Calculated properties

NbSi7C8 (P3m1) by PET-OMAD-S (machine-learned potential) -> mean atomic volume 10.8 Å³/atom